{"compound": "silicon-rich amorphous SiN:H containing 13 at.% hydrogen (modeled as Si52N56H16)", "system": "reaction Si-N + HCl → Si-Cl + H-N of one molecule with one Si-N bond, at one 1.76 Å bond picked for a low product, with the attacked Si bonded to 1 H, 2 N and 1 Si, and the leaving N to 3 Si at angles of 119° and 125° to the bond", "method": "transition-state theory on r2SCAN+rVV10", "remark": "not checked against measurements; the glass is a bond-switching model; may be several orders of magnitude too high; the highest of 2 saddles; leaves out any barrier to the bond's final parting; a higher saddle may lie on the way; no tunnelling or back reaction", "log10 of the rate constant in s⁻¹ from the pre-reaction complex at 25 °C": -5.9, "log₁₀ of the pseudo-first-order rate constant per bond in s⁻¹, in equilibrium with gas at 1 bar and 25 °C": -7.2}